{"compound": "Rb2NbCl6", "space_group": "Fm-3m", "system": "oxygen-for-chlorine substitution (OCl), 1 out of 24", "method": "r²SCAN+D3(BJ)-ATM", "mean density of states in a window of roughly ±0.4 eV centred on EF [states/eV per atom]": 0.679}
{"compound": "Sc5Ir4Ga", "space_group": "P4/mmm", "system": "neutral scandium-on-iridium antisite defect (ScIr) (site 1 of 2), periodic cell with 40 atoms", "method": "DFT (r2SCAN)", "remark": "doubtful: the moment doesn't fit the electron count, so bands are partly filled on this k-mesh", "calculated electronic gap between occupied and empty levels [eV]": 0.000}
{"compound": "La2Rh2Pd", "space_group": "P4/mbm", "system": "(100) surface, 3.7 Å film", "method": "hybrid DFT (HSE06)", "remark": "doubtful: it includes the strain energy of another functional's geometry", "E_surf [J m⁻²]": 1.04}
{"compound": "HfZr3S6", "space_group": "C2/m", "system": "(010)-oriented surface, film thickness 5.3 Å", "method": "DFT (PBEsol)", "mean density of states in a window of roughly ±0.2 eV centred on EF [states/eV per atom]": 0.528}
{"compound": "Sr5S4Se", "space_group": "C2/m", "system": "phosphorus-for-sulfur substitution (PS) (site 2 of 2), 1 out of 12", "method": "DFT (PBEsol)", "remark": "doubtful: two programs disagree under PBEsol", "maximum local spin moment [Bohr magnetons]": 0.555}
{"compound": "CdHgZn3Te5", "space_group": "Cm", "system": "neutral Te vacancy (site 2 of 5), 30-atom cell", "method": "hybrid DFT (HSE06)", "average nearest-neighbor outward relaxation at the defect site [Å]": -0.012, "largest atomic shift in the host crystal [Å]": 2.035}
{"compound": "Pd3Ni", "space_group": "I4/mmm", "system": "(100)-oriented surface, film thickness 3.8 Å", "method": "PBEsol+SOC", "vacuum work function [eV]": 5.08}
{"compound": "Ti4NbGa3", "space_group": "I4/mmm", "method": "r²SCAN+SOC", "mean density of states in a window of roughly ±0.2 eV centred on EF [states/eV per atom]": 0.440}
{"compound": "CdHg5Se2Te4", "space_group": "Cm", "system": "neutral mercury-on-selenium antisite defect (HgSe) (next to 4 Hg), 36-atom supercell, elemental reference states", "method": "DFT-LDA", "remark": "doubtful: it includes the strain energy of another functional's geometry", "formation energy E_f [eV]": 1.66}
{"compound": "ScPt5P", "space_group": "P4/mmm", "system": "neutral scandium-on-platinum antisite defect (ScPt) (11-fold site), periodic cell with 28 atoms", "method": "DFT (r2SCAN)", "remark": "doubtful: a label or description may not fit the structure that was computed", "average nearest-neighbor outward relaxation at the defect site [Å]": 0.137}
{"compound": "CoC4N2H4Cl2", "system": "neutral carbon-on-chlorine antisite defect (CCl) in a sheet, periodic cell with 26 atoms", "method": "DFT (PBEsol)", "remark": "doubtful", "vacuum work function [eV]": 3.96}
{"compound": "La8As5S3", "space_group": "R-3m", "system": "neutral arsenic monovacancy (VAs) (site 2 of 3), periodic cell with 32 atoms", "method": "DFT (r2SCAN)", "average nearest-neighbor outward relaxation at the defect site [Å]": 0.020, "largest atomic shift in the host crystal [Å]": 0.047}